DFT results

Q: What does PBEsol+D3(BJ) give for Al substituting for In in AgInTe2 (I-42d) (25% Al)?
A: The calculated maximum bandgap in the neighbourhood of the Fermi energy is 0.293 eV and the calculated HOMO-LUMO gap is 0.293 eV.
Experimentally, undoped AgInTe2 (chalcopyrite, I-42d) has a band gap of 0.95 eV (thermal gap at 0 K).

Task: estimate the MVS result for Se-site Sb (Sb_Se) in orthorhombic Ba4SeTe3 (Cmmm, orthorhombic) (1 in 4) (remark: doubtful: the k-mesh, or the interpolation on it, may be too coarse).
Answer: calculated maximum bandgap in the neighbourhood of the Fermi energy 1.515 eV and calculated HOMO-LUMO gap 0.000 eV

Q: What does hybrid DFT (HSE06) give for Ca substituting for Cd in zinc-blende CdS (F-43m) (1 in 16)?
A: The calculated maximum bandgap in the neighbourhood of the Fermi energy is 2.237 eV and the calculated HOMO-LUMO gap is 2.237 eV.
Experimentally, undoped CdS (sphalerite, F-43m) has a band gap of 2.42 eV (298 K).

Task: estimate the hybrid DFT (HSE06) result for Al5P2Sb3 (Imm2).
Answer: calculated maximum bandgap in the neighbourhood of the Fermi energy 1.042 eV and calculated HOMO-LUMO gap 1.042 eV

Q: What does GW (G0W0@r2SCAN) give for a neutral missing Se atom (v_Se) (site 3 of 3) in monoclinic PbCd5S3Se3 (Cm, monoclinic) (36-atom cell)?
A: The calculated maximum bandgap in the neighbourhood of the Fermi energy is 1.857 eV and the calculated HOMO-LUMO gap is 1.857 eV.

Q: What does DFT (r2SCAN) give for Hg-site Sb (Sb_Hg) (site 2 of 2) in trigonal magnesium mercury zinc sulfide (MgHgZnS3) (P3m1, trigonal) (1 in 6) (remark: doubtful: the moment doesn't fit the electron count, so bands are partly filled on this k-mesh)?
A: The calculated maximum bandgap in the neighbourhood of the Fermi energy is 0.866 eV and the calculated HOMO-LUMO gap is 0.000 eV.

Task: estimate the GW (G0W0@r2SCAN) result for a neutral missing Sb atom (v_Sb) (next to 1 Al and 3 Ga) in monoclinic Ga3AlP2Sb2 (Pm, monoclinic) (32-atom cell).
Answer: calculated maximum bandgap in the neighbourhood of the Fermi energy 0.308 eV and calculated HOMO-LUMO gap 0.308 eV

Q: What does DFT-PBEsol give for Hf-site Y (Y_Hf) (site 1 of 2) in monoclinic Hf3GeO8 (P2/m, monoclinic) (1 in 6)?
A: The calculated maximum bandgap in the neighbourhood of the Fermi energy is 2.833 eV and the calculated HOMO-LUMO gap is 0.000 eV.